Formula	Symmetry	System	Theory	Remark	Optical anisotropy Δn (n$_{e}$ − n$_{o}$)	observed
ScRhZn$_{4}$	F$\bar{4}$3m	-	GGA-PBEsol	-	0.000	-
YAgS2	P3m1	-	r²SCAN	doubtful: two programs disagree under PBEsol	0.004	-
LaSc$_{3}$O$_{6}$	R$\bar{3}$	-	GGA-PBEsol	-	-0.160	-
LiTiRhPb	F$\bar{4}$3m	at 5 GPa	HLE16	-	0.000	-
Sr$_{2}$AlVO$_{6}$	Fm$\bar{3}$m	-	HLE16	-	0.000	-
KBaP	F$\bar{4}$3m	-	GGA-PBEsol	-	0.000	-
Al$_{2}$NP	P$\bar{4}$m2	-	r²SCAN	doubtful: two programs disagree under PBEsol	0.091	-
Sr$_{4}$CaS$_{5}$	I4/mmm	-	GGA-PBEsol	-	0.001	-
InAl3O6	R-3	-	GGA-PBEsol	-	-0.111	-
GeSi$_{4}$C$_{5}$	R3m	-	GGA-PBEsol	-	0.010	-
SnSiS$_{4}$	I$\bar{4}$	-	GGA-PBEsol	-	0.078	-
LiYOS	P4/nmm	-	GGA-PBEsol	-	-0.109	-
Sr$_{2}$BrCl$_{3}$	P$\bar{4}$m2	-	GGA-PBEsol	-	0.000	-
AlGaAs$_{2}$O$_{8}$	I$\bar{4}$m2	-	GGA-PBEsol	doubtful: two programs disagree under PBEsol	0.196	-
CaTa$_{2}$O$_{6}$ (calcium metatantalate)	P4/mmm	on the lattice of SrTa2O6	r²SCAN	doubtful	0.005	-
HgMg$_{3}$Te$_{4}$	P$\bar{4}$3m	-	DFT-LDA	-	0.000	-
MgCdO$_{2}$	R$\bar{3}$m	-	GGA-PBEsol	doubtful: two programs disagree under PBEsol	0.041	-
KNa4CuO2Se	P4/mmm	-	r²SCAN	doubtful: two programs disagree under PBEsol	0.023	-
RbHS (rubidium hydrosulfide)	I4/m	-	GGA-PBEsol	doubtful: two programs disagree under PBEsol	-0.100	-
CaSiTeO$_{6}$	P312	-	GGA-PBEsol	-	-0.187	-
LaGaF$_{6}$	R$\bar{3}$	-	r²SCAN	-	0.000	-
BeZn$_{4}$S$_{5}$	R3m	-	GGA-PBEsol	-	0.015	-
MgPo (magnesium polonide)	F$\bar{4}$3m	-	DFT-LDA	-	0.000	-
Ba2MgAlBO6	R3m	-	r²SCAN	doubtful: two programs disagree under PBEsol	-0.043	-
InScMo2O8	P-3m1	-	GGA-PBEsol	doubtful: two programs disagree under PBEsol	-0.123	-
Ba$_{2}$GaSbO$_{6}$	Fm$\bar{3}$m	-	AK13	-	0.000	-
NaLiO$_{2}$	P6$_{3}$/mmc	-	GGA-PBEsol	doubtful: two programs disagree under PBEsol	0.121	-
akimotoite (magnesium metasilicate)	-	-	GGA-PBEsol	doubtful: two programs disagree under PBEsol	-0.032	MgSiO3 (enstatite, Pbca): size of the birefringence = 0.009 (single crystal, at 589 nm, natural gem mineral)
Mg3Sb2O8	R-3m	-	GGA-PBEsol	doubtful: two programs disagree under PBEsol	0.091	-
Cu$_{3}$AuI$_{4}$	P$\bar{4}$3m	-	N12	-	0.000	-
Cd$_{6}$HfO$_{8}$	Fm$\bar{3}$m	-	r2SCAN+D3(BJ)	-	0.000	-
Al5AgSe8	F-43m	-	GGA-PBEsol	-	0.000	-